Compound  Space group  Case  Method  Theoretical band gap [eV]
yttrium scandium arsenide YScAs  P4/nmm  (001) face, t_film = 15.5 Å  r2SCAN+SOC  0.00
WC-type ZrSe  -  -  optPBE-vdW  0.00
Hf3CuC  Cmcm  (110) surface, 12.6 Å film  BEEF-vdW  0.00
Ag₂SiTeSe₂  Imm2  -  HSEsol  0.91
hafnium niobium nitride HfNb₂N  P4/nmm  (100) face, t_film = 8.1 Å  PBEsol  0.00
scandium indium chromium oxide ScIn₃Cr₂O₁₂  Amm2  -  DD-r2SCANH  3.48
MoWS₃Se  Cm  two-dimensional crystal, 1-layer slab  HSE06+D3(BJ)  2.10
intermetallic MnCo₂Ga₈ (110) surface  Cmmm  t_film = 12.8 Å  HSE06  0.00